Relaxed structures from a DFT study of an O vacancy near the interface of amorphous Al2O3 on amorphous SiO2

They can include metastable forms and reference structures, such as a clean host or a free molecule. Learned potentials proposed many of the starting structures, and made any amorphous part.

A reaction's end (Al52HO147Si35, net moment 1 μB), relaxed in r2SCAN:
235
Lattice="11 0 0 0 11 0 0 0 24.3453" pbc="T T T"
Al 2.384 8.414 0.04
Al 5.349 1.001 0.129
Al 2.496 2.91 0.136
O 2.871 6.344 0.195
Si 7.121 7.416 0.241
O 1.042 1.952 0.363
Si 8.893 5.152 0.404
O 4.191 8.702 0.358
O 4.071 2.163 0.504
Al 5.992 4.816 0.579
O 2.385 10.296 0.595
Al 0.879 0.214 0.756
Al 10.512 2.805 0.841
O 7.644 4.347 1.133
O 9.437 1.533 1.173
O 6.063 6.543 1.173
Al 9.842 7.764 1.226
O 8.083 8.311 1.241
O 9.538 6.039 1.639
Al 3.836 10.006 1.614
O 5.135 0.192 1.735
O 1.86 8 1.69
O 2.634 3.707 1.76
Al 2.38 6.318 1.928
O 5.431 4.112 2.075
Al 4.165 2.951 2.178
O 10.912 3.537 2.398
O 0.615 10.862 2.502
Al 8.503 1.265 2.564
O 10.509 8.531 2.596
Al 7.403 9.093 2.829
O 7.49 10.835 2.777
O 1.181 5.535 2.936
Al 5.432 6.776 2.912
O 5.79 8.467 2.945
Al 1.253 9.189 2.873
Al 7.129 4.109 2.994
Al 10.315 5.146 2.982
O 7.081 2.272 3.093
Al 1.514 3.683 3.187
O 3.686 6.433 3.176
O 3.064 9.869 3.182
Al 5.922 0.865 3.256
O 4.414 1.994 3.629
O 8.757 4.38 3.683
Al 0.316 0.877 3.917
O 1.658 1.993 3.879
O 6.369 5.614 3.926
O 9.592 1.351 3.966
O 8.373 8.375 4.084
O 10.163 6.263 4.319
Al 10.19 7.992 4.325
O 2.759 4.066 4.428
O 0.976 8.545 4.508
Al 3.863 10.277 4.689
O 5.546 10.835 4.675
Al 3.039 5.749 4.771
Al 3.151 2.334 4.986
Al 9.13 5.182 5.338
Al 9.406 2.357 5.416
O 10.882 3.279 5.427
O 0.24 10.895 5.446
O 2.988 0.527 5.597
O 3.559 8.79 5.616
O 4.412 5.689 5.817
Al 6.223 5.933 5.761
Al 7.888 8.214 5.804
O 8.008 6.384 6.014
Al 1.869 8.322 5.963
O 8.38 3.643 6.06
O 1.995 6.578 6.099
O 7.97 10.04 6.1
Al 6.503 0.038 6.218
O 6.104 7.722 6.167
O 9.842 8.344 6.165
Al 9.693 10.42 6.434
Al 1.586 0.144 6.581
O 6.562 1.677 6.608
O 3.527 2.951 6.685
O 10.309 5.46 6.711
O 9.488 1.226 6.752
Al 4.724 8.517 6.898
Al 10.969 3.9 7.04
O 6.11 4.597 7.041
Al 7.128 3.17 7.173
O 5.584 10.004 7.242
Al 4.343 4.532 7.27
O 1.671 9.505 7.342
Al 9.81 6.89 7.593
O 1.261 1.442 7.703
O 1.542 4.215 7.682
Al 1.837 5.928 7.801
O 10.115 10.455 8.177
Al 10.503 1.293 8.347
Al 2.514 2.789 8.251
O 3.531 5.855 8.326
O 10.127 3.099 8.413
O 0.467 6.953 8.43
O 8.717 8.104 8.45
O 3.974 8.767 8.516
O 8.718 5.678 8.735
O 7.371 3.288 8.977
O 4.249 3.594 8.984
Al 2.406 9.382 9.011
Al 5.691 9.64 8.982
Al 8.911 9.681 9.199
Al 7.679 6.977 9.309
O 7.314 10.398 9.305
Al 8.991 4.048 9.401
O 6.173 7.919 9.55
O 5.056 0.153 9.711
Al 5.833 3.64 9.842
O 1.919 2.707 9.938
O 2.434 10.849 9.972
Al 3.692 5.302 10.125
O 10.844 0.98 10.171
O 1.745 5.424 10.179
Al 0.687 6.852 10.203
O 1.876 8.201 10.299
O 5.595 5.283 10.376
Al 6.69 0.657 10.518
Al 1.587 1.217 10.822
O 9.506 9.792 10.81
O 8.327 1.169 10.962
O 9.754 4.19 10.964
O 7.718 6.761 11.04
O 5.995 2.446 11.144
O 3.979 6.848 11.099
Al 4.037 10.816 11.11
Si 9.678 0.332 11.202
Al 5.827 6.971 11.171
O 10.324 7.195 11.15
Al 1.477 3.932 11.28
Si 2.916 7.964 11.61
O 3.284 4.128 11.707
O 3.692 9.297 11.859
O 5.819 10.916 11.924
Si 9.028 6.874 12.03
O 3.102 0.947 12.091
O 0.954 2.336 12.188
O 7.585 4.126 12.409
Si 9.212 4.367 12.528
O 0.818 4.937 12.608
O 10.301 0.471 12.689
Si 6.477 3.009 12.655
O 6.012 7.755 12.74
O 1.99 7.339 12.76
O 8.607 7.918 13.201
Si 10.789 1.912 13.277
O 9.637 2.983 13.272
Si 3.68 3.985 13.299
O 5.285 3.858 13.358
Si 6.154 0.219 13.479
O 6.875 1.689 13.521
Si 1.598 5.959 13.56
Si 3.288 1.05 13.726
H 9.446 5.232 13.746
Si 7.109 8.335 13.759
O 3.135 2.633 14.035
O 7.024 9.973 14.001
O 3.002 5.255 14.061
O 4.71 0.429 14.19
O 2.184 0.162 14.492
O 0.614 6.419 14.742
O 0.181 1.708 14.823
O 6.975 7.724 15.249
Si 1.084 0.619 15.593
O 0.253 10.371 16.148
Si 10.957 6.539 16.197
O 9.778 5.45 16.447
O 10.314 8.007 16.437
O 1.825 1.32 16.821
Si 6.836 7.859 16.843
O 1.133 6.299 17.265
O 5.373 7.308 17.251
O 7.07 9.439 17.278
Si 10.67 9.353 17.256
O 8.131 1.21 17.594
O 7.777 6.752 17.558
O 1.703 3.759 17.661
Si 8.819 5.543 17.762
O 3.179 8.343 17.927
O 8.173 4.038 17.968
O 9.425 10.002 18.032
Si 1.861 2.235 18.126
Si 7.942 10.607 18.058
Si 1.846 5.253 18.247
O 3.402 5.706 18.282
Si 4.193 7.132 18.302
O 0.685 8.993 18.447
Si 7.991 2.537 18.59
O 3.291 2.016 18.858
O 9.733 6.093 18.991
Si 2.177 9.007 19.001
O 0.737 1.74 19.21
O 6.506 2.299 19.233
O 2.596 10.523 19.269
O 7.265 10.774 19.534
O 1.094 5.241 19.693
O 9.04 2.432 19.848
Si 3.315 0.795 19.926
O 4.699 7.284 19.852
Si 6.321 0.956 20.146
O 4.818 0.406 20.227
Si 10.657 5.746 20.277
O 2.309 8.118 20.35
Si 0.789 1.409 20.815
O 9.708 4.707 21.065
Si 3.641 7.528 21.065
O 2.375 1.241 21.196
Si 9.564 3.138 21.225
O 10.968 0.11 21.288
O 10.987 6.831 21.393
O 0.058 2.615 21.596
O 6.627 1.33 21.657
O 3.355 6.196 21.917
O 4.278 8.635 22.055
O 9.912 8.976 22.126
O 8.544 2.848 22.441
Si 10.105 10.514 22.541
Si 0.008 7.876 22.61
O 8.678 0.236 22.736
Si 7.708 1.517 22.825
O 1.518 8.365 22.918
O 2.481 4.068 23.243
Si 3.418 5.366 23.299
Si 5.046 9.151 23.345
O 5.123 10.722 23.366
O 6.46 8.362 23.497
O 4.951 4.911 23.596
O 7.998 6.231 23.871
O 10.836 10.51 23.965
O 10.489 7.362 24.054
O 6.873 1.737 24.187
O 10.006 4.174 24.216

A reaction's end (Al52HO147Si35, net moment 1 μB), relaxed in r2SCAN:
235
Lattice="11 0 0 0 11 0 0 0 24.3453" pbc="T T T"
Al 5.344 0.994 0.138
Al 2.485 2.9 0.148
Al 2.376 8.405 0.052
O 2.857 6.335 0.206
Si 7.112 7.41 0.246
O 1.033 1.94 0.373
Si 8.885 5.146 0.412
O 4.183 8.694 0.365
O 4.062 2.153 0.511
Al 5.978 4.81 0.58
O 2.378 10.287 0.606
Al 0.872 0.202 0.769
Al 10.503 2.797 0.85
O 7.633 4.343 1.134
O 9.427 1.524 1.183
O 6.051 6.537 1.174
Al 9.835 7.758 1.238
O 8.074 8.304 1.249
O 9.534 6.032 1.646
Al 3.831 9.996 1.625
O 5.129 0.183 1.743
O 1.847 7.988 1.7
O 2.62 3.692 1.774
Al 2.366 6.305 1.94
O 5.42 4.1 2.073
Al 4.156 2.941 2.185
O 10.902 3.531 2.404
O 0.61 10.842 2.515
Al 8.498 1.258 2.578
O 10.502 8.518 2.614
Al 7.396 9.085 2.837
O 7.485 10.827 2.79
Al 5.415 6.768 2.913
Al 1.246 9.171 2.891
Al 7.119 4.103 2.995
Al 10.304 5.137 2.994
O 1.173 5.525 2.958
O 5.782 8.458 2.951
O 7.073 2.264 3.101
Al 1.498 3.667 3.205
O 3.67 6.425 3.184
O 3.059 9.847 3.193
Al 5.916 0.854 3.268
O 4.408 1.981 3.635
O 8.745 4.379 3.686
Al 0.312 0.85 3.933
O 1.648 1.973 3.893
O 6.356 5.607 3.917
O 9.594 1.341 3.976
O 8.371 8.374 4.094
O 10.155 6.255 4.332
Al 10.183 7.982 4.344
O 2.744 4.052 4.442
O 0.969 8.527 4.529
Al 3.858 10.252 4.701
O 5.539 10.812 4.683
Al 3.008 5.741 4.782
Al 3.148 2.317 4.989
Al 9.414 2.348 5.426
O 10.876 3.3 5.406
Al 9.12 5.176 5.351
O 0.237 10.872 5.468
O 2.985 0.508 5.603
O 3.548 8.776 5.641
Al 6.209 5.926 5.749
O 4.398 5.686 5.803
Al 7.87 8.198 5.804
O 7.987 6.373 6.005
Al 1.858 8.301 5.991
O 8.377 3.627 6.059
O 1.985 6.563 6.144
O 7.967 10.018 6.122
Al 6.495 0.007 6.227
O 6.088 7.712 6.165
O 9.827 8.329 6.201
Al 9.685 10.399 6.477
Al 1.589 0.127 6.594
O 6.553 1.649 6.598
O 3.538 2.932 6.679
O 10.295 5.47 6.729
O 9.494 1.209 6.755
Al 4.715 8.494 6.921
Al 0 3.924 7.013
O 6.097 4.577 7.004
Al 7.104 3.151 7.141
Al 4.338 4.531 7.249
O 5.59 9.972 7.264
O 1.673 9.493 7.367
Al 9.827 6.905 7.627
O 1.273 1.437 7.705
O 1.572 4.217 7.667
Al 1.858 5.927 7.885
Al 2.529 2.782 8.24
O 10.121 10.47 8.226
Al 10.515 1.304 8.345
O 3.582 5.876 8.316
O 10.144 3.099 8.355
O 0.47 6.965 8.464
O 8.8 8.114 8.572
O 3.983 8.748 8.554
O 8.715 5.681 8.741
O 7.356 3.286 8.938
O 4.253 3.603 8.966
Al 2.41 9.378 9.034
Al 5.707 9.607 9.008
Al 8.985 4.024 9.319
Al 8.951 9.704 9.301
O 7.323 10.364 9.34
Al 7.748 6.986 9.406
O 6.219 7.902 9.609
O 5.055 0.156 9.676
Al 5.833 3.64 9.82
O 1.94 2.723 9.93
O 2.423 10.865 9.97
Al 3.733 5.324 10.107
O 1.78 5.447 10.092
O 10.851 1.054 10.198
Al 0.677 6.859 10.244
O 1.876 8.206 10.341
O 5.612 5.274 10.385
Al 6.671 0.671 10.471
Al 1.591 1.252 10.831
O 8.29 1.292 10.818
O 9.799 4.093 10.859
O 9.508 9.934 10.923
O 5.944 2.436 11.118
O 7.753 6.686 11.126
O 3.996 6.851 11.115
Al 4.035 10.846 11.078
Si 9.632 0.503 11.214
Al 1.516 3.974 11.235
Al 5.855 6.947 11.204
O 10.31 7.184 11.203
Si 2.952 7.986 11.627
O 3.311 4.15 11.681
O 3.738 9.322 11.824
O 5.829 10.926 11.892
O 3.087 0.965 12.073
O 0.964 2.429 12.201
Si 9.069 6.771 12.151
O 7.65 4.004 12.325
Si 9.222 4.467 12.349
O 0.887 5.079 12.488
Si 6.473 2.979 12.614
O 10.068 0.831 12.735
O 2.068 7.427 12.841
O 6.019 7.737 12.768
Si 10.78 2.17 13.324
O 5.326 3.892 13.317
Si 3.714 4.006 13.271
O 8.62 7.86 13.276
Si 6.147 0.198 13.454
O 6.864 1.673 13.502
O 9.864 3.478 13.461
Si 1.64 6.009 13.545
Si 3.285 1.063 13.708
Si 7.119 8.319 13.782
O 3.189 2.65 14.013
O 3.021 5.259 14.043
O 7.029 9.964 13.98
O 4.694 0.4 14.156
O 2.143 0.216 14.461
O 0.613 6.383 14.722
O 0.189 1.826 14.842
H 7.351 4.91 15.082
O 6.95 7.745 15.281
Si 1.055 0.68 15.573
O 0.192 10.439 16.102
Si 10.963 6.549 16.179
O 9.766 5.481 16.436
O 10.35 8.033 16.393
O 1.826 1.318 16.818
Si 6.824 7.874 16.874
Si 10.668 9.388 17.215
O 1.128 6.299 17.258
O 5.375 7.293 17.283
O 7.041 9.457 17.303
O 8.131 1.223 17.595
O 7.789 6.782 17.581
O 1.679 3.756 17.66
Si 8.822 5.563 17.764
O 3.174 8.33 17.925
O 8.181 4.054 17.969
O 9.412 9.997 18.006
Si 1.854 2.233 18.125
Si 7.937 10.621 18.062
Si 1.834 5.25 18.244
O 3.392 5.692 18.279
Si 4.181 7.118 18.317
O 0.699 9.049 18.398
Si 7.995 2.551 18.591
O 3.286 2.027 18.857
O 9.743 6.102 18.991
Si 2.177 9.019 18.986
O 0.734 1.724 19.207
O 6.511 2.317 19.236
O 2.624 10.525 19.258
O 7.279 10.796 19.546
O 1.092 5.244 19.694
O 9.043 2.438 19.848
Si 3.321 0.804 19.923
O 4.668 7.274 19.87
O 4.825 0.425 20.226
Si 6.327 0.975 20.152
Si 10.656 5.747 20.283
O 2.284 8.133 20.343
Si 0.788 1.407 20.815
O 9.699 4.71 21.064
Si 3.605 7.533 21.076
O 2.375 1.237 21.192
Si 9.568 3.14 21.228
O 10.961 0.117 21.299
O 10.986 6.826 21.405
O 0.067 2.626 21.586
O 6.626 1.348 21.664
O 3.318 6.199 21.928
O 4.257 8.634 22.063
O 9.913 8.975 22.125
O 8.558 2.838 22.448
Si 10.099 10.512 22.55
Si 0.004 7.875 22.619
O 8.666 0.227 22.743
Si 7.707 1.515 22.834
O 1.515 8.361 22.925
O 2.47 4.059 23.254
Si 3.401 5.361 23.306
Si 5.036 9.144 23.351
O 5.122 10.715 23.372
O 6.449 8.353 23.499
O 4.938 4.914 23.595
O 7.995 6.229 23.878
O 10.829 10.504 23.974
O 10.482 7.368 24.063
O 6.867 1.735 24.193
O 9.998 4.167 24.225

A reaction's end (Al52HO147Si35, net moment 1 μB), relaxed in r2SCAN:
235
Lattice="11 0 0 0 11 0 0 0 24.3453" pbc="T T T"
Al 5.346 0.989 0.137
Al 2.377 8.399 0.052
Al 2.487 2.896 0.15
O 2.859 6.33 0.206
Si 7.114 7.405 0.247
O 1.034 1.935 0.374
Si 8.887 5.141 0.413
O 4.184 8.689 0.364
O 4.064 2.147 0.512
Al 5.98 4.804 0.58
O 2.38 10.281 0.608
Al 0.874 0.197 0.77
Al 10.504 2.792 0.852
O 7.635 4.339 1.135
O 9.429 1.519 1.185
O 6.053 6.532 1.174
Al 9.838 7.752 1.238
O 8.077 8.298 1.25
O 9.538 6.026 1.646
Al 3.834 9.99 1.625
O 5.132 0.178 1.743
O 1.85 7.982 1.7
O 2.622 3.686 1.777
Al 2.368 6.299 1.94
O 5.422 4.095 2.073
Al 4.158 2.935 2.187
O 10.905 3.527 2.404
O 0.612 10.838 2.517
Al 8.501 1.254 2.581
O 10.506 8.512 2.613
Al 7.399 9.08 2.837
O 7.487 10.823 2.791
Al 5.417 6.764 2.913
O 5.785 8.454 2.95
Al 1.25 9.165 2.891
Al 7.121 4.098 2.996
Al 10.306 5.132 2.996
O 1.177 5.52 2.961
O 7.075 2.26 3.102
Al 1.5 3.661 3.209
O 3.673 6.42 3.184
O 3.062 9.842 3.194
Al 5.918 0.849 3.269
O 4.409 1.976 3.638
O 8.747 4.374 3.687
Al 0.314 0.844 3.936
O 1.648 1.968 3.898
O 6.358 5.602 3.916
O 9.597 1.339 3.978
O 8.375 8.372 4.094
O 10.156 6.252 4.331
Al 10.186 7.979 4.345
O 2.747 4.046 4.445
O 0.972 8.523 4.53
Al 3.86 10.248 4.702
O 5.541 10.807 4.683
Al 3.009 5.736 4.783
Al 3.15 2.312 4.995
Al 9.416 2.349 5.426
O 10.877 3.306 5.405
Al 9.123 5.174 5.353
O 0.238 10.867 5.471
O 2.988 0.503 5.606
O 3.551 8.772 5.642
Al 6.21 5.922 5.748
O 4.399 5.682 5.802
Al 7.873 8.194 5.803
O 7.987 6.37 6.002
Al 1.862 8.296 5.992
O 8.378 3.626 6.059
O 1.987 6.559 6.147
O 7.971 10.015 6.123
Al 6.498 0.004 6.227
O 6.091 7.709 6.164
O 9.83 8.324 6.204
Al 9.688 10.398 6.48
Al 1.591 0.124 6.597
O 6.556 1.645 6.598
O 3.54 2.926 6.686
O 10.298 5.472 6.73
O 9.496 1.209 6.754
Al 4.719 8.49 6.922
Al 0.005 3.927 7.013
O 6.097 4.574 7.002
Al 7.105 3.149 7.141
Al 4.338 4.527 7.249
O 5.596 9.969 7.265
O 1.677 9.488 7.369
Al 9.836 6.907 7.631
O 1.272 1.436 7.704
O 1.576 4.213 7.673
Al 1.865 5.923 7.889
O 10.125 10.473 8.229
Al 10.514 1.31 8.342
Al 2.529 2.775 8.251
O 3.59 5.879 8.315
O 10.144 3.104 8.352
O 0.477 6.961 8.47
O 8.814 8.116 8.582
O 3.99 8.746 8.556
O 8.718 5.682 8.741
O 7.355 3.288 8.937
O 4.253 3.607 8.973
Al 2.417 9.373 9.033
Al 5.714 9.605 9.007
Al 8.983 4.024 9.319
Al 8.96 9.707 9.31
O 7.329 10.359 9.346
Al 7.755 6.988 9.406
O 6.224 7.901 9.607
O 5.063 0.159 9.673
Al 5.836 3.642 9.824
O 1.945 2.703 9.943
O 2.438 10.866 9.959
Al 3.742 5.325 10.106
O 1.792 5.439 10.087
O 10.838 1.079 10.192
Al 0.687 6.85 10.249
O 1.883 8.202 10.342
O 5.619 5.277 10.388
Al 6.672 0.673 10.469
O 8.283 1.312 10.796
Al 1.58 1.227 10.853
O 9.784 4.092 10.865
O 9.509 9.957 10.935
O 5.948 2.447 11.128
O 7.761 6.691 11.126
O 4.002 6.853 11.117
Al 4.045 10.852 11.076
Si 9.622 0.532 11.209
Al 1.533 3.963 11.237
Al 5.862 6.949 11.204
O 10.319 7.195 11.203
Si 2.96 7.989 11.628
O 3.322 4.15 11.687
O 3.739 9.328 11.824
O 5.837 10.928 11.893
H 0.958 10.449 12.019
O 3.118 0.984 12.071
O 0.966 2.428 12.214
Si 9.077 6.779 12.15
O 7.655 4.014 12.364
Si 9.224 4.479 12.357
O 0.897 5.088 12.471
Si 6.475 2.985 12.626
O 10.019 0.876 12.739
O 2.074 7.433 12.845
O 6.024 7.741 12.766
Si 10.776 2.188 13.333
O 5.33 3.896 13.334
Si 3.719 4.008 13.279
O 8.626 7.869 13.273
Si 6.152 0.199 13.457
O 6.868 1.674 13.506
O 9.886 3.513 13.478
Si 1.641 6.011 13.54
Si 3.296 1.07 13.708
Si 7.124 8.321 13.782
O 3.191 2.654 14.024
O 3.019 5.261 14.046
O 7.031 9.964 13.985
O 4.701 0.402 14.161
O 2.147 0.22 14.451
O 0.604 6.382 14.71
O 0.183 1.818 14.846
O 6.956 7.735 15.276
Si 1.06 0.675 15.569
O 0.206 10.427 16.095
Si 10.957 6.543 16.169
O 9.756 5.479 16.425
O 10.348 8.029 16.389
O 1.83 1.313 16.814
Si 6.825 7.87 16.869
O 1.124 6.288 17.244
Si 10.672 9.383 17.21
O 5.373 7.295 17.277
O 7.045 9.454 17.296
O 8.129 1.221 17.588
O 7.785 6.778 17.581
O 1.678 3.75 17.657
Si 8.82 5.559 17.759
O 3.171 8.325 17.923
O 8.177 4.051 17.962
O 9.416 10 17.996
Si 1.855 2.227 18.123
Si 7.939 10.619 18.054
Si 1.833 5.246 18.235
O 3.392 5.689 18.267
Si 4.18 7.115 18.311
O 0.697 9.04 18.397
Si 7.994 2.549 18.585
O 3.288 2.023 18.855
O 9.745 6.096 18.984
Si 2.176 9.014 18.985
O 0.736 1.716 19.204
O 6.511 2.313 19.233
O 2.623 10.521 19.254
O 7.283 10.792 19.539
O 1.095 5.246 19.687
O 9.045 2.437 19.84
Si 3.323 0.798 19.919
O 4.666 7.266 19.865
Si 6.33 0.969 20.147
O 4.827 0.418 20.22
Si 10.658 5.746 20.277
O 2.286 8.13 20.344
Si 0.79 1.401 20.813
O 9.704 4.707 21.059
Si 3.607 7.527 21.073
O 2.378 1.232 21.189
Si 9.569 3.136 21.221
O 10.965 0.111 21.3
O 10.986 6.825 21.4
O 0.067 2.62 21.581
O 6.627 1.338 21.66
O 3.319 6.194 21.927
O 4.263 8.628 22.06
O 9.913 8.971 22.127
O 8.556 2.836 22.44
Si 0.005 7.87 22.618
Si 10.101 10.508 22.551
O 8.671 0.226 22.743
Si 7.709 1.513 22.829
O 1.517 8.355 22.925
O 2.471 4.054 23.256
Si 3.403 5.356 23.306
Si 5.038 9.138 23.35
O 5.122 10.71 23.372
O 6.452 8.349 23.501
O 4.939 4.909 23.595
O 7.997 6.223 23.878
O 10.83 10.499 23.975
O 10.485 7.361 24.062
O 6.868 1.734 24.188
O 9.998 4.16 24.224

A reaction's end (Al52HO147Si35, net moment 1 μB), relaxed in r2SCAN:
235
Lattice="11 0 0 0 11 0 0 0 24.3453" pbc="T T T"
Al 2.389 8.383 0.048
Al 5.349 0.979 0.139
Al 2.497 2.896 0.148
O 2.869 6.321 0.199
Si 7.124 7.396 0.247
O 1.05 1.929 0.374
Si 8.896 5.13 0.412
O 4.197 8.671 0.357
O 4.072 2.144 0.515
Al 5.992 4.797 0.579
O 2.399 10.267 0.602
Al 0.898 0.187 0.758
Al 10.515 2.783 0.844
O 7.644 4.327 1.134
O 9.431 1.515 1.169
O 6.062 6.523 1.175
Al 9.846 7.742 1.239
O 8.085 8.289 1.251
O 9.548 6.015 1.646
Al 3.848 9.969 1.624
O 5.136 0.168 1.745
O 1.855 7.968 1.695
O 2.629 3.687 1.777
Al 2.375 6.284 1.938
O 5.429 4.09 2.073
Al 4.164 2.932 2.187
O 10.913 3.52 2.397
O 0.627 10.825 2.503
Al 8.503 1.246 2.562
O 10.51 8.503 2.616
Al 7.401 9.071 2.833
O 7.492 10.813 2.787
Al 5.419 6.755 2.915
O 5.785 8.447 2.942
Al 1.256 9.149 2.889
Al 7.122 4.09 2.996
Al 10.31 5.12 2.999
O 1.179 5.514 2.966
O 7.08 2.25 3.099
Al 1.502 3.658 3.211
O 3.674 6.412 3.188
O 3.067 9.825 3.19
Al 5.923 0.838 3.27
O 4.416 1.971 3.637
O 8.747 4.364 3.682
Al 0.322 0.833 3.915
O 1.65 1.965 3.903
O 6.356 5.594 3.924
O 9.609 1.335 3.953
O 8.374 8.358 4.09
O 10.156 6.24 4.336
Al 10.187 7.966 4.346
O 2.752 4.043 4.446
O 0.977 8.505 4.53
Al 3.862 10.235 4.697
O 5.543 10.793 4.682
Al 3.003 5.735 4.793
Al 3.159 2.308 4.992
Al 9.411 2.362 5.387
O 10.857 3.351 5.358
Al 9.118 5.166 5.352
O 0.251 10.853 5.447
O 2.998 0.498 5.599
O 3.552 8.766 5.647
O 4.392 5.693 5.818
Al 6.207 5.92 5.755
Al 7.87 8.187 5.801
O 8.357 3.618 6.042
O 7.985 6.363 6.011
Al 1.862 8.288 5.997
O 7.965 10.01 6.111
O 1.976 6.553 6.169
O 6.089 7.709 6.159
O 9.82 8.32 6.2
Al 6.492 10.993 6.231
Al 9.687 10.4 6.435
Al 1.598 0.116 6.581
O 6.535 1.635 6.59
O 9.503 1.208 6.702
O 3.539 2.929 6.682
O 10.269 5.465 6.751
Al 4.722 8.489 6.926
Al 0.015 3.931 6.979
O 6.088 4.57 7.008
Al 7.088 3.137 7.126
Al 4.328 4.536 7.261
O 5.606 9.958 7.286
O 1.689 9.489 7.368
Al 9.802 6.902 7.64
O 1.278 1.435 7.681
O 1.573 4.22 7.66
Al 1.839 5.929 7.928
Al 2.526 2.781 8.234
O 10.12 10.472 8.178
Al 10.518 1.298 8.304
O 10.142 3.083 8.285
O 3.569 5.877 8.341
O 0.437 6.975 8.482
O 8.783 8.1 8.594
O 4.005 8.726 8.569
O 8.718 5.684 8.808
O 7.363 3.272 8.923
O 4.259 3.607 8.965
Al 2.43 9.381 9.03
Al 5.723 9.585 9.034
Al 8.997 4 9.261
Al 8.95 9.713 9.251
O 7.331 10.381 9.343
Al 7.798 6.986 9.542
O 5.061 0.113 9.718
O 6.263 7.912 9.713
Al 5.842 3.656 9.809
O 1.923 2.731 9.916
O 2.426 10.87 9.963
Al 3.73 5.335 10.127
O 1.738 5.468 10.1
O 10.837 1.056 10.161
Al 0.645 6.892 10.266
O 1.874 8.216 10.325
O 5.616 5.285 10.407
Al 6.667 0.653 10.515
Al 1.576 1.254 10.809
O 9.878 3.957 10.768
O 9.57 9.898 10.845
O 8.287 1.24 10.908
O 5.927 2.429 11.094
O 3.986 6.862 11.141
Al 4.022 10.848 11.107
Si 9.656 0.452 11.199
Al 1.473 3.975 11.222
O 7.782 6.667 11.28
Al 5.848 6.957 11.281
O 10.305 7.196 11.277
Si 2.928 7.996 11.628
O 3.286 4.175 11.65
O 3.693 9.336 11.863
O 5.799 10.956 11.957
O 3.071 1 12.057
O 0.948 2.408 12.19
O 7.631 4.015 12.2
Si 9.236 4.331 12.217
Si 9.062 7.061 12.302
O 0.862 5.034 12.526
Si 6.452 3.011 12.575
O 10.156 0.708 12.716
O 1.99 7.426 12.796
O 5.953 7.787 12.833
O 8.493 8.405 13.049
Si 3.7 4.06 13.238
Si 10.771 2.093 13.306
O 5.312 3.934 13.274
O 9.765 3.335 13.377
Si 6.067 0.304 13.516
O 6.84 1.747 13.516
Si 1.621 6.013 13.538
H 9.349 6.292 13.542
Si 3.213 1.148 13.691
Si 7.042 8.482 13.795
O 3.114 2.735 13.982
O 3.047 5.333 14.003
O 4.622 0.554 14.193
O 6.827 10.07 14.175
O 2.088 0.267 14.429
O 0.655 6.387 14.757
O 0.13 1.822 14.853
O 7.077 7.754 15.248
Si 1.021 0.688 15.577
O 0.193 10.425 16.107
Si 10.979 6.543 16.2
O 9.794 5.458 16.441
O 10.347 8.021 16.404
O 1.801 1.331 16.813
Si 6.872 7.86 16.841
O 5.403 7.298 17.229
Si 10.68 9.374 17.225
O 1.138 6.314 17.288
O 7.08 9.435 17.303
O 8.154 1.204 17.602
O 7.802 6.749 17.567
O 1.71 3.767 17.659
Si 8.842 5.539 17.763
O 3.22 8.35 17.916
O 8.2 4.032 17.965
O 9.439 9.986 18.038
Si 1.861 2.241 18.123
Si 7.96 10.603 18.07
Si 1.863 5.259 18.252
O 3.42 5.708 18.263
Si 4.224 7.128 18.287
O 0.728 9.023 18.388
Si 8.012 2.533 18.594
O 3.297 2.013 18.84
O 9.759 6.08 18.993
Si 2.205 9.009 18.98
O 0.744 1.748 19.215
O 6.526 2.301 19.236
O 2.616 10.521 19.271
O 7.288 10.778 19.547
O 1.121 5.238 19.704
O 4.713 7.269 19.844
Si 3.33 0.8 19.918
O 9.056 2.427 19.856
O 4.833 0.413 20.216
Si 6.337 0.958 20.15
Si 10.679 5.736 20.284
O 2.322 8.108 20.326
Si 0.802 1.405 20.817
O 9.729 4.698 21.07
Si 3.649 7.515 21.054
O 2.391 1.249 21.188
Si 9.574 3.13 21.237
O 10.991 0.097 21.283
O 10.997 6.824 21.399
O 0.063 2.598 21.612
O 6.63 1.325 21.666
O 3.356 6.186 21.915
O 4.288 8.618 22.047
O 9.924 8.97 22.125
O 8.543 2.847 22.445
Si 10.121 10.509 22.537
Si 0.015 7.869 22.617
O 8.696 0.238 22.727
Si 7.715 1.509 22.831
O 1.529 8.349 22.92
O 2.486 4.05 23.249
Si 3.42 5.351 23.297
Si 5.05 9.128 23.345
O 5.126 10.7 23.374
O 6.466 8.343 23.501
O 4.954 4.899 23.594
O 8.006 6.214 23.879
O 10.851 10.503 23.961
O 10.493 7.362 24.061
O 6.876 1.715 24.193
O 10.009 4.153 24.22
